Calculated properties

When Cl-doped α-Ga2O3 (R-3c) with 4.17% of the O sites substituted (2.6×10²¹ cm⁻³) (neutral dopants on a regular lattice, r2SCAN cell of the dopant-free crystal) is calculated with DFT (r2SCAN) (remark: the same calculation in HSE06 missed its lab check), the spin-orbit correction to the optical effective mass m*_opt in a rigid-band model of the pristine host at equal electron density is 0.0 %.
When bulk AlP (F-43m) in which 1.56% of the aluminum sites are occupied by silicon (impurity density 3.8×10²⁰ cm⁻³) (neutral dopants on a regular lattice, r2SCAN cell of the dopant-free crystal) is calculated with DFT (r2SCAN) (remark: the same calculation in HSE06 missed its lab check), the spin-orbit correction to the optical effective mass m*_opt in a rigid-band model of the pristine host at equal electron density is 0.0 %.
When bulk AlSb (F-43m) in which 3.12% of the aluminum sites are occupied by magnesium (impurity density 5.4×10²⁰ cm⁻³) (periodic neutral dopants, pristine r2SCAN+rVV10 cell) is calculated with DFT (r2SCAN) (remark: the same calculation in HSE06 missed its lab check), the relative spin-orbit correction to the hole conductivity mass (host bands held rigid, equal hole density) is 23 %.
We ran DFT (r2SCAN) on wz-CdS (P6_3mc) with 1.39% Cl substitution on the S sublattice, 2.8×10²⁰ cm⁻³ (periodic neutral dopants, pristine r2SCAN+rVV10 cell) (remark: the same calculation in HSE06 missed its lab check) and found that its spin-orbit correction to the optical effective mass m*_opt in a rigid-band model of the pristine host at equal electron density is 0.0 %.